DFT results

Compound  Space group  Theory  Remark  Result
NaYBi₆  P4/mmm  PET-OMAD-S (machine-learned potential)  -  polycrystalline shear modulus in the Voigt-Reuss-Hill approximation 13.63 GPa; polycrystalline Young's modulus (Hill) 37.56 GPa; stiffness matrix element C11 61.20 GPa; stiffness matrix element C12 44.33 GPa; stiffness matrix element C13 46.45 GPa; stiffness matrix element C33 62.47 GPa
Ti4WCN4  Imm2  SevenNet-0 (machine-learned potential)  -  polycrystalline shear modulus in the Voigt-Reuss-Hill approximation 105.6 GPa; polycrystalline Young's modulus (Hill) 281.1 GPa
BiSb₅Te₆  P3m1  PET-OMAD-S+D3(BJ) (machine-learned potential)  -  polycrystalline shear modulus in the Voigt-Reuss-Hill approximation 20.30 GPa; polycrystalline Young's modulus (Hill) 53.65 GPa; stiffness matrix element C11 76.32 GPa; stiffness matrix element C12 29.53 GPa; stiffness matrix element C13 44.10 GPa; stiffness matrix element C33 62.18 GPa
GeS  Fm-3m  rVV10  -  polycrystalline shear modulus in the Voigt-Reuss-Hill approximation 45.75 GPa; polycrystalline Young's modulus (Hill) 110.1 GPa; ΔE (vs. Pnma phase) 45.65 meV per atom; VRH Poisson's ratio 0.203; polycrystalline longitudinal sound velocity 5.434 km s⁻¹; polycrystalline transverse sound velocity 3.315 km s⁻¹
CdNaO₂  P4/mmm  SevenNet-0 (machine-learned potential)  -  polycrystalline shear modulus in the Voigt-Reuss-Hill approximation 36.34 GPa; polycrystalline Young's modulus (Hill) 93.51 GPa; stiffness matrix element C11 127.4 GPa; stiffness matrix element C12 65.78 GPa; stiffness matrix element C13 34.02 GPa; stiffness matrix element C33 136.6 GPa
NbTi₃Si₄  Pm  PET-OMAD-S (machine-learned potential)  -  polycrystalline shear modulus in the Voigt-Reuss-Hill approximation 100.2 GPa; polycrystalline Young's modulus (Hill) 246.3 GPa
antiperovskite MgCNi₃  -  MACE-MPA-0 (machine-learned potential)  -  polycrystalline shear modulus in the Voigt-Reuss-Hill approximation 68.96 GPa; polycrystalline Young's modulus (Hill) 181.8 GPa; stiffness matrix element C11 304.8 GPa; stiffness matrix element C12 98.16 GPa; stiffness matrix element C44 52.32 GPa
Ta₄Ru₂C₃N₃  P6̄2m  SevenNet-l3i5 (machine-learned potential)  -  polycrystalline shear modulus in the Voigt-Reuss-Hill approximation 88.03 GPa; polycrystalline Young's modulus (Hill) 226.2 GPa; stiffness matrix element C11 293.8 GPa; stiffness matrix element C12 97.81 GPa; stiffness matrix element C13 82.72 GPa; stiffness matrix element C33 496.3 GPa
Sn₅Si₃  P4̄3m  GGA-PBE  -  polycrystalline shear modulus in the Voigt-Reuss-Hill approximation 30.30 GPa; polycrystalline Young's modulus (Hill) 75.41 GPa; stiffness matrix element C11 78.81 GPa; stiffness matrix element C12 34.33 GPa; stiffness matrix element C44 37.28 GPa; VRH Poisson's ratio 0.244
marcasite-type ruthenium diantimonide  -  r2SCAN+rVV10  -  polycrystalline shear modulus in the Voigt-Reuss-Hill approximation 90.15 GPa; polycrystalline Young's modulus (Hill) 220.0 GPa; VRH Poisson's ratio 0.220; polycrystalline longitudinal sound velocity 5.300 km s⁻¹; polycrystalline transverse sound velocity 3.175 km s⁻¹
Ge13C3  Cm  PET-OMat-S (machine-learned potential)  -  polycrystalline shear modulus in the Voigt-Reuss-Hill approximation 48.08 GPa; polycrystalline Young's modulus (Hill) 118.2 GPa; VRH Poisson's ratio 0.229; hardness (Vickers, empirical estimate) 7.261 GPa; polycrystalline longitudinal sound velocity 5.069 km s⁻¹; polycrystalline transverse sound velocity 3.004 km s⁻¹
CdHg2S3  Imm2  GGA-PBEsol  doubtful  polycrystalline shear modulus in the Voigt-Reuss-Hill approximation 15.74 GPa; polycrystalline Young's modulus (Hill) 43.46 GPa; VRH Poisson's ratio 0.381; polycrystalline longitudinal sound velocity 3.497 km s⁻¹; polycrystalline transverse sound velocity 1.536 km s⁻¹; elastic-constant Debye temperature TD 175.9 K